DFT results

formula & case & functional & remark & result \\
\hline
clean m-HfO$_{2}$($\bar{1}$11) & C atom (in C2H6N; bonded to 3 H and N; one of 2 alike) of the adsorbed product of the step Zr(NMe2)4 → Zr(NMe2)3* + NMe2*, θ = 0.76 nm⁻² & PBEsol ΔSCF on r2SCAN+rVV10 geometries & not checked against measurements; the product may have lower forms & C 1s core-level binding-energy shift relative to C bonded to 3 H and N in gaseous Zr(NMe2)4, averaged over 8 such atoms -0.95 eV \\
low-cristobalite SiO$_{2}$ (101) facet terminated by single silanols at 4.9/nm² & C atom (in C4H10GaO3; bonded to 2 H, O and C) of the adsorbed product of the step O-GaEt2* + O3 → O-GaEt(CH2CH2-OOOH)* (earlier: GaEt3 binds at O-H and loses Et as C2H6), θ = 0.61 nm⁻² & r2SCAN ΔSCF on r2SCAN+rVV10 geometries & not checked against measurements; the product may have lower forms & C 1s binding energy shift relative to C bonded to 3 H and C in gas-phase GaEt3 1.34 eV; initial-state part of the C 1s shift (relative to C bonded to 3 H and C in gaseous GaEt3) 2.15 eV; core-hole screening (final-state) term of the C 1s binding energy shift w.r.t. C with 3 H and one C neighbors in gas-phase TEGa -0.81 eV \\